Calculated properties

* Y4Zn4AlPb in No. 83, -2.4% biaxial strain in the (100) plane, other dimensions held: GGA-PBEsol N(E) within ~0.2 eV of E_F 0.677 states/eV per atom, energy relative to the unstrained structure 14.25 meV atom⁻¹, direction-averaged in-plane stress σ_ip (positive for tension) -4.583 GPa
* Zn2Sc3AlO8 in No. 166: LAK calculated direct gap E_g,dir 4.101 eV
* CrZn12 in No. 204: r2SCAN+rVV10 (remark: not the ground state) N(E) within ~0.4 eV of E_F 0.339 states/eV per atom, degree of spin polarisation around E_F 2.79 %, largest atomic spin magnetic moment 3.347 μ_B
* MgMnRhPt in No. 216: MACE-MPA-0 (machine-learned potential) (remark: without LO-TO splitting) top zone-centre optical mode 313 cm⁻¹
* Pb2ZnS2Se in No. 36, on the lattice of Cd2ZnS2Se: HSE calculated direct gap E_g,dir 1.471 eV
* Ag2TeI6 in No. 148: LDA (VWN) (remark: doubtful) effective mass of electrons 1.00 m₀
* WCo4Al3 in No. 139: EAM (force field) (remark: without LO-TO splitting) top zone-centre optical mode 315 cm⁻¹
* Ti3Pd13 in No. 187: GGA-PBEsol N(E) within ~0.4 eV of E_F 0.781 states/eV per atom
* V10Ru in C2/m, -2% biaxial strain in the (001) plane: r²SCAN average volume per atom 13.0 Å^3/atom
* NbCo5 in No. 65, spins alternating (100) planes: GGA-PBEsol N(E) within ~0.4 eV of E_F 1.611 states/eV per atom, largest atomic spin magnetic moment 0.000 μ_B, ΔE vs. the FM-initialized calculation 39.50 meV per Co atom
* C14H12O8S4 in No. 2, +2% biaxial strain in the (001) plane: r2SCAN+D3(BJ) (remark: doubtful) effective mass of electrons 3.20 m₀
* Li3Mg in No. 225: WC K_0 19 GPa
* nitronium nitrate (nitrogen(V) oxide) in No. 194, at 0.5 GPa: HSE06+D3 calculated direct gap E_g,dir 3.128 eV
* Al6GaP4As3 in No. 160, -0.8% biaxial strain in the (0001) plane: r²SCAN average volume per atom 21.2 Å^3/atom
* Be3Hg3SeTe5 in P3m1, -1% uniaxial strain along [0001]: MS-B86bl energy relative to the unstrained structure 0.820 meV atom⁻¹, uniaxial stress (tension positive) -0.936 GPa
* Pb3Se4 in Pbam: DFT-LDA (remark: doubtful: it includes the strain energy of another functional's geometry) heat of formation -0.27 eV/atom